Calculated properties

bare β-Ga2O3(010), Cl atom (in BCl2; bonded to B) of reacted BCl3 (split into BCl2 (on Ga and O) and Cl (on Ga)), coverage 0.73 per nm² | HSE06 ΔSCF on r2SCAN+rVV10 geometries (remark: its lab check passed, but had no case like this; the surface is metastable, as it has a lower form; other products may be lower) | core-level Cl 2p3/2 binding energy (from the vacuum level of the adsorbate-free surface, calibrated to one measured line): 205.29 eV
bare rutile TiO2(110), Cl atom (bonded to Ti of the surface) of reacted MoO2Cl2 (split into ClMoO2 (on O and Ti) and Cl (on Ti)), coverage 0.87 per nm² | r2SCAN ΔSCF on r2SCAN+rVV10 geometries (remark: its lab check passed, but had no case like this; other products may be lower) | core-level Cl 2p3/2 binding energy (from the vacuum level of the adsorbate-free surface, calibrated to one measured line): 203.92 eV